Simulation summary

KTiOTe [#25] / DFT-PBEsol / density of states within about 0.2 eV of the Fermi level 0.624 states/eV per atom / mean Fermi velocity 1.878 10⁵ m/s / spin polarisation near the Fermi level 82.85 % / largest spin moment on one atom 0.781 μB